Calculated properties

Formula	Symmetry	System	Functional	Remark	Result
Cs2UO4	I4/mmm	(100) surface, 4.4 Å film	HSEsol	-	ionization potential (IP) 4.5 eV
Mn-Co-Zn compound MnCo₅Zn₂	I4/mmm	(100) facet, slab thickness = 10.0 Å	PBEsol	-	magnetic moment 1.2 Bohr magnetons per atom
Zr-Ni-Zn compound ZrNiZn₃	P2₁/m	-	r²SCAN+rVV10	-	heat of formation -0.3 eV per atom
Nb-V-W compound NbV₄W₅	P4/mmm	(110) facet, slab thickness = 6.5 Å	vdW-DF2	-	theoretical E_g 0.0 eV
Ba-Pd-Ga compound Ba₂PdGa₂	-	(001) film, thickness t ≈ 11 Å (ordered-cell indices), Al substitution at the outermost Ga sites	PBEsol	-	average DOS within approximately ±0.2 eV of the Fermi level 0.796 states/eV per atom
barium silver iodide (BaAgI₃)	C2/m	-	PBEsol	-	m_h* (harmonic average over directions) 0.575 mₑ; Hill shear modulus 7.72 GPa; Hill Young's modulus E_H 20.55 GPa; Hill-averaged Poisson ratio 0.330; longitudinal wave velocity of the polycrystalline aggregate 2.391 km s⁻¹
Al₃GaAsSb₃	P3m1	-	PBEsol	-	average volume per atom 28 Å^3/atom
Fe-Pt-Pd compound Fe₁₂PtPd₃	Im-3m	neutral Pt-on-Pd antisite defect (Pt_{Pd}), 32-site supercell, all Δμ = 0 relative to the elemental phases	PBEsol	-	E_form -0.6 eV
B2 CuPd	-	-	BEEF-vdW	doubtful: the average over energy may be far from the value at the Fermi level itself, and can even change the other way	average DOS within approximately ±0.4 eV of the Fermi level 1.090 states/eV per atom
Ti-V-Mn compound TiV₆Mn₂	C2/m	(100) facet, slab thickness = 8.8 Å	HSE06	-	WF 3.9 eV
Bi₆Sb₆O₆AsS₁₁	Cmm2	-	rVV10	doubtful	largest local magnetic moment (spin contribution) 0.058 μ_B
MoNi2Zn	P4/mmm	-	PBEsol	-	theoretical E_g 0.0 eV
6H-Ta₂Ba₄O₉	P6₃/m	-	DD-RSH-CAM	-	theoretical maximum gap around the Fermi energy 7.120 eV; theoretical gap between the highest occupied and lowest unoccupied levels 7.120 eV
sodium silver fluoride (NaAgF₂)	P6₃/mmc	neutral vacant Ag site (Va_{Ag}), 32-site supercell, all Δμ = 0 relative to the elemental phases	PBEsol	-	E_form 0.7 eV
lithium arsenide (Li₃As)	P6₃/mmc	(0001) facet, slab thickness = 11.7 Å	r2SCAN	-	theoretical E_g 1.5 eV
Ti-Ta-W compound Ti₃TaW₄	Cmm2	(100) facet, slab thickness = 7.9 Å	r²SCAN+SOC	-	WF 3.8 eV
yttrium zirconium nitride (YZr₃N₄)	Cmmm	neutral vacant N site (Va_{N}) (next to 1 Y and 5 Zr), 32-site supercell	HSE06	-	average DOS within approximately ±0.4 eV of the Fermi level 0.236 states/eV per atom
Ta2Mn3Ge	P63/mmc	neutral Ta vacancy, 36-atom cell	HSE06	-	average DOS within approximately ±0.4 eV of the Fermi level 0.533 states/eV per atom; spin polarisation near the Fermi level -8.53 %; total spin magnetic moment of the cell 41.78 μ_B; largest local magnetic moment (spin contribution) 3.344 μ_B
Ca-Pd-In compound CaPdIn	P31m	-	HSE06	-	average DOS within approximately ±0.4 eV of the Fermi level 0.410 states/eV per atom
Sc₃PTe	P2₁/m	(010) facet, slab thickness = 5.8 Å	PET-MAD-S 1.6 (machine-learned potential)	-	surface energy γ 1.3 J m-2
Nb-Mn-Fe compound Nb₄Mn₃Fe	Pmmm	-	PBEsol	-	average DOS within approximately ±0.4 eV of the Fermi level 0.718 states/eV per atom; spin polarisation near the Fermi level 22.56 %; largest local magnetic moment (spin contribution) 0.845 μ_B
Ba-Pd-In-Al compound BaPd₂InAl	P4/nmm	(100) facet, slab thickness = 6.8 Å	WC	-	average DOS within approximately ±0.2 eV of the Fermi level 0.548 states/eV per atom
zirconium niobium aluminum carbide (Zr₃NbAl₂C₂)	P3m1	neutral vacant Al site (Va_{Al}) (next to 6 Al, 3 Nb and 3 Zr), 32-site supercell, all Δμ = 0 relative to the elemental phases	mBEEF	doubtful: it includes the strain energy of another functional's geometry	E_form 3.2 eV
MnS₆F₂	C2/m	sheet, 1L	HSE06+D3	not the ground state	largest local magnetic moment (spin contribution) 4.614 μ_B